Computed values

Calculations on LaAsS (Pnma) with r²SCAN yield an ε″ (interband, 3 eV) of 7.3 and an ε″ (interband, 5 eV) of 10.
With r²SCAN, we obtain for AuMn3N (Pm-3m) an ε″ (interband, 0.5 eV) of 20, an ε″ (interband, 0.75 eV) of 15, an ε″ (interband, 1 eV) of 13, an ε″ (interband, 1.25 eV) of 13, an ε″ (interband, 1.5 eV) of 14 and an ε″ (interband, 2 eV) of 20.
With r²SCAN, we obtain for Al2ZnAgMg (I4mm) an ε″ (interband, 3 eV) of 15 and an ε″ (interband, 5 eV) of 2.8.
Calculations on LaLuNi2Si4 (Amm2) with r²SCAN yield an ε″ (interband, 3 eV) of 13 and an ε″ (interband, 5 eV) of 10.
Calculations on FeTiSi2 (Pbam) with r²SCAN yield an ε″ (interband, 3 eV) of 16 and an ε″ (interband, 5 eV) of 13.
With r²SCAN, we obtain for CaAu3Ga3 (P21/m) an ε″ (interband, 0.5 eV) of 136, an ε″ (interband, 0.75 eV) of 87, an ε″ (interband, 1 eV) of 62, an ε″ (interband, 1.25 eV) of 44, an ε″ (interband, 1.5 eV) of 30 and an ε″ (interband, 2 eV) of 16.
Calculations on AlPdNiMn (I-4m2) with r²SCAN yield an ε″ (interband, 0.5 eV) of 18, an ε″ (interband, 0.75 eV) of 11, an ε″ (interband, 1 eV) of 13, an ε″ (interband, 1.25 eV) of 10, an ε″ (interband, 1.5 eV) of 9.6 and an ε″ (interband, 2 eV) of 12.
With r²SCAN, we obtain for Zn2Ta3N (P4132) an ε″ (interband, 3 eV) of 15 and an ε″ (interband, 5 eV) of 9.2.
Calculations on Y2Zr2GaSb (I4mm) with r²SCAN yield an ε″ (interband, 0.5 eV) of 41, an ε″ (interband, 0.75 eV) of 33, an ε″ (interband, 1 eV) of 26, an ε″ (interband, 1.25 eV) of 24, an ε″ (interband, 1.5 eV) of 21 and an ε″ (interband, 2 eV) of 14.
Calculations on PtSrAs (I41md) with r²SCAN yield an ε″ (interband, 0.5 eV) of 28, an ε″ (interband, 0.75 eV) of 18, an ε″ (interband, 1 eV) of 11, an ε″ (interband, 1.25 eV) of 12, an ε″ (interband, 1.5 eV) of 11 and an ε″ (interband, 2 eV) of 15.
With r²SCAN, we obtain for AlCuPt (Fdd2) an ε″ (interband, 3 eV) of 11 and an ε″ (interband, 5 eV) of 8.1.
Calculations on Zn12Ag5La2 (R-3m) with r²SCAN yield an ε″ (interband, 3 eV) of 7.6 and an ε″ (interband, 5 eV) of 5.2.
With r²SCAN, we obtain for SnRh2La6 (C2/m) an ε″ (interband, 3 eV) of 14 and an ε″ (interband, 5 eV) of 7.5.
Calculations on Ga4V5 (I4/mmm) with r²SCAN yield an ε″ (interband, 0.5 eV) of 30, an ε″ (interband, 0.75 eV) of 27, an ε″ (interband, 1 eV) of 29, an ε″ (interband, 1.25 eV) of 29, an ε″ (interband, 1.5 eV) of 29 and an ε″ (interband, 2 eV) of 28.
With r²SCAN, we obtain for CoFeSrSi2 (I-4m2) an ε″ (interband, 0.5 eV) of 25, an ε″ (interband, 0.75 eV) of 22, an ε″ (interband, 1 eV) of 18, an ε″ (interband, 1.25 eV) of 23, an ε″ (interband, 1.5 eV) of 19 and an ε″ (interband, 2 eV) of 11.
Calculations on Sn4PdCo (R-3m) with r²SCAN yield an ε″ (interband, 3 eV) of 22 and an ε″ (interband, 5 eV) of 8.0.